La2Pt4Al3Sn (P-4m2), neutral Pt vacancy (site 1 of 3), 30-atom cell, from the pure elements | BEEF-vdW | ΔE<sub>f</sub>: 2.14 eV
BaLaFeNbO<sub>6</sub> (I-4), N incorporated on the O sublattice (6-fold site), sublattice concentration 1/24 | DFT-r2SCAN | electronic density of states near the Fermi level (within about 0.4 eV): 0.144 states/eV per atom | degree of spin polarisation around E<sub>F</sub>: -100 % | net magnetic moment of the simulation cell (spin only): 17 μ_B | largest single-site spin moment (m<sub>max</sub>): 3.745 μ_B
Nb<sub>11</sub>Mo (C2/m), neutral Nb-site vacancy (site 4 of 5), molybdenum-rich, 36 atoms/cell | DFT-HSE06 (remark: doubtful: it includes the strain energy of another functional's geometry) | ΔE<sub>f</sub>: 3.38 eV
L12 PtNi<sub>3</sub> (Pm-3m), Bi incorporated on the Pt sublattice, sublattice concentration 1/8 | DFT-PBEsol | electronic density of states near the Fermi level (within about 0.4 eV): 1.543 states/eV per atom | degree of spin polarisation around E<sub>F</sub>: -44.85 % | largest single-site spin moment (m<sub>max</sub>): 0.636 μ_B
Nb5Se4 (I4/m), (101) surface, 6.4 Å film | DFT-r2SCAN | avg. NN distance r<sub>NN</sub>: 2.593 Å | height difference between the highest and lowest nuclei in the film: 5.290 Å | minimum interatomic distance: 2.516 Å
Au13Cu2 (P-1) | EAM (force field) (remark: without LO-TO splitting) | ω<sub>max</sub>(Γ): 159 1/cm
Hf<sub>5</sub>Si<sub>3</sub> (P6<sub>3</sub>/mcm), Ca incorporated on the Hf sublattice (15-fold site), sublattice concentration 1/20 | rev-vdW-DF2 (remark: doubtful: it includes the strain energy of another functional's geometry) | energy of substitution: 1.26 eV
NiTi (Pnma), (010) surface, 8.1 Å film | DFT-PBEsol | electronic density of states near the Fermi level (within about 0.2 eV): 1.157 states/eV per atom
(010)-oriented Au<sub>8</sub>CuGe<sub>2</sub> surface (C2/m), 5.3 Å slab | DFT-PBEsol | surface energy per unit area: 0.93 J m-2
(101)-oriented VMo<sub>4</sub>Si<sub>3</sub> surface (I4/mcm), 6.4 Å slab | DFT-HSE06 (remark: doubtful: it includes the strain energy of another functional's geometry) | surface energy per unit area: 2.64 J m-2
TiMo<sub>4</sub>S<sub>8</sub>Se<sub>2</sub>, Re incorporated on the Mo sublattice (site 2 of 4) in a sheet, sublattice concentration 1/8 | DFT (LDA) (remark: doubtful) | net magnetic moment of the simulation cell (spin only): 0.000 μ_B | largest single-site spin moment (m<sub>max</sub>): 0.000 μ_B
Au<sub>4</sub>Sn<sub>3</sub>Sb (Pmm2) | DFT-HSE06 | E<sub>form</sub>: -0.05 eV atom⁻¹
In<sub>5</sub>Al<sub>3</sub>P<sub>8</sub> (Cm), neutral In-site vacancy (site 3 of 5), 32-atom host supercell | DFT-PBEsol (remark: doubtful: the moment doesn't fit the electron count, so bands are partly filled on this k-mesh) | net magnetic moment of the simulation cell (spin only): 1.162 μ_B | largest single-site spin moment (m<sub>max</sub>): 0.290 μ_B
InGaPSb (Pmm2), neutral Ga-site vacancy (next to 2 P and 2 Sb), 32-site supercell, all Δμ = 0 relative to the elemental phases | SevenNet-0+D3(BJ) (machine-learned potential) | ΔE<sub>f</sub>: 1.65 eV
MnGa<sub>3</sub> (P4<sub>2</sub>/mnm) | DFT-r2SCAN | c<sub>44</sub>: 88.18 GPa | largest single-site spin moment (m<sub>max</sub>): 1.185 μ_B | Voigt-Reuss-Hill Poisson ratio ν<sub>VRH</sub>: 0.235 | speed of sound (longitudinal, polycrystalline): 5.430 km/s | polycrystalline shear wave velocity: 3.196 km/s | Θ<sub>D</sub> (elastic): 417.0 K
YAlCO (P63mc), (11-20) surface, 3.4 Å film | MACE-MPA-0 (machine-learned potential) | surface energy per unit area: 1.29 J m-2
Sr<sub>2</sub>PdCu<sub>3</sub>Sn<sub>4</sub> (P-4m2), neutral Cu-site vacancy (4-fold site), 30-site supercell, all Δμ = 0 relative to the elemental phases | DFT-r2SCAN | ΔE<sub>f</sub>: 0.50 eV
Cd<sub>2</sub>OS (P3m1), N incorporated on the O sublattice, 11.1% N doping | DFT (LDA) (remark: doubtful) | net magnetic moment of the simulation cell (spin only): 0.003 μ_B | largest single-site spin moment (m<sub>max</sub>): 0.000 μ_B
Ir<sub>4</sub>Rh<sub>3</sub> (I4/mmm) | DFT-PBEsol | frequency of the lowest Γ-point optical mode (negative values denote imaginary frequencies): 71.56 1/cm
(11-20)-oriented TlCdInBr<sub>6</sub> surface (P312), 7.0 Å slab | DFT-HSE06 | avg. NN distance r<sub>NN</sub>: 2.629 Å | height difference between the highest and lowest nuclei in the film: 6.356 Å | minimum interatomic distance: 2.504 Å
ScHfN<sub>2</sub> (P6<sub>3</sub>/mmc) | DFT-r2SCAN | electronic density of states near the Fermi level (within about 0.4 eV): 0.268 states/eV per atom
Pt<sub>2</sub>Sn<sub>3</sub> (P6<sub>3</sub>/mmc), Fe incorporated on the Pt sublattice, 8.33% Fe doping | DFT-PBEsol | degree of spin polarisation around E<sub>F</sub>: -14.54 % | net magnetic moment of the simulation cell (spin only): 1.579 μ_B | largest single-site spin moment (m<sub>max</sub>): 1.658 μ_B
In<sub>6</sub>PAs<sub>2</sub>Sb<sub>3</sub> (P3m1), S incorporated on the P sublattice, sublattice concentration 1/4 | DFT-HSE06 (remark: doubtful: it includes the strain energy of another functional's geometry) | energy of substitution: -0.19 eV
Mg2GeSe4 (I-42m), (101) surface, 15.7 Å film | LAK (remark: doubtful: it includes the strain energy of another functional's geometry) | surface energy per unit area: 0.41 J m-2